First-principles data

r²SCAN shifted to the HSE06 gap + spin-orbit coupling predicts that Ra2PoF2 in I4/mmm has a refractive index at long wavelengths of 2.22, an electronic permittivity of 4.94, a refractive index at 589 nm of 2.47, a birefringence at long wavelengths of 0.118, a birefringence at 589 nm of 0.268 and an onset of direct absorption at 1 per μm of 2.05 eV.
r2SCAN predicts that La4Ir2S in C2/m has an elastic constant (C46) of 0.3 GPa.
r2SCAN gives Ti12GaSn3 in Pmmm an electrons per atom (filled shells, Ti 3d) of 2.9, a band centre from the Fermi level (filled shells, Ti 3d) of -1.30 eV, an electrons per atom (filled shells, Ga 4s) of 1.2, a band centre from the Fermi level (filled shells, Ga 4s) of -6.92 eV, an electrons per atom (filled shells, Ga 4p) of 2.9 and a band centre from the Fermi level (filled shells, Ga 4p) of -2.39 eV.
r2SCAN predicts that Mg2SnF6 in P-31m has a shear modulus of 28.8 GPa, a Young's modulus of 76.6 GPa, a Poisson ratio of 0.33, a density of 3.83 g/cm³, a hydrostatic bulk modulus of 73.4 GPa and a universal anisotropy index of 0.88.
r2SCAN gives KBeP in Pnma a distance to the next valence band of 0.00 eV.
r2SCAN gives Lu3Be2Si4 in C2/m an energy of formation of -0.7 eV/atom.
HSE06 predicts that GaSnF4 in C2/m has a calculated band gap of 4.5 eV.
r2SCAN gives stibiocolumbite (NbSbO4) a r2SCAN gap without the coupling of 2.99 eV. As measured, NbSbO4 (Pna21) has a band gap of 3.12 eV (powder).